Formula, Symmetry, Case, Functional, Result
Hf4AsN2S, P-6m2, on the lattice of Hf4AuN2S, DFT-r2SCAN, mean distance to the nearest neighbour 2.391 Å; mean distance from the As site to its 6 nearest neighbours 2.749 Å
strontium nitride hydride (Sr2NH), "P-3m1, No. 164", in the Ba2NH lattice, DFT-r2SCAN, mean distance to the nearest neighbour 2.758 Å; mean distance from the Sr site to its 6 nearest neighbours 2.863 Å
GeSb2S2Te2, "R3m, No. 160", +3.6% shear deformation between [11-20] and [0001], r2SCAN+rVV10, mean distance to the nearest neighbour 2.797 Å; shortest distance from S to its first shell of neighbours 2.676 Å
BaZnO2, Cmcm, "+3% biaxial strain in the (010) plane, other dimensions held", DFT-r2SCAN, mean distance to the nearest neighbour 2.209 Å; shortest distance from O to its first shell of neighbours 1.995 Å; longest distance from O to its first shell of neighbours 2.048 Å
CuSrAsF, "P4/nmm, No. 129", +1.12% shear deformation between [100] and [001], DFT-r2SCAN, mean distance to the nearest neighbour 2.451 Å; shortest distance from As to its first shell of neighbours 2.427 Å; longest distance from As to its first shell of neighbours 2.431 Å
Rb2SCl4IBr, "I4, No. 79", in the K2SCl4IBr lattice, DFT-r2SCAN, mean distance to the nearest neighbour 2.674 Å; mean distance from the Rb site to its 12 nearest neighbours 3.610 Å
GaAlPBi, P3m1, on the lattice of GaAlPSb, DFT-r2SCAN, mean distance to the nearest neighbour 2.433 Å; mean distance from the Bi site to its 4 nearest neighbours 2.628 Å
TiZrBe4, "Immm, No. 71", "(001)-plane biaxial strain: +1%, cell clamped out of plane", DFT-r2SCAN, mean distance to the nearest neighbour 2.317 Å; shortest distance from Ti to its first shell of neighbours 2.594 Å; longest distance from Ti to its first shell of neighbours 3.097 Å
AlSb, F-43m, "+2.4% biaxial strain in the (110) plane, other dimensions held", DFT-r2SCAN, mean distance to the nearest neighbour 2.710 Å; shortest distance from Sb to its first shell of neighbours 2.710 Å; longest distance from Sb to its first shell of neighbours 2.731 Å
CdFr2H4, "I4/mmm, No. 139", +5.4% shear deformation between [001] and [110], DFT-HSE06, mean distance to the nearest neighbour 2.350 Å; shortest distance from H to its first shell of neighbours 1.926 Å; longest distance from H to its first shell of neighbours 2.243 Å
CaIrSn, P4/nmm, "+3% biaxial strain in the (001) plane, other dimensions held", DFT-r2SCAN, mean distance to the nearest neighbour 2.851 Å; shortest distance from Ir to its first shell of neighbours 2.721 Å; longest distance from Ir to its first shell of neighbours 2.721 Å
Zn2CdMg2Se5, "R3m, No. 160", in the Mg2CdZn2S5 lattice, DFT-r2SCAN, mean distance to the nearest neighbour 2.403 Å; mean distance from the Se site to its 4 nearest neighbours 2.426 Å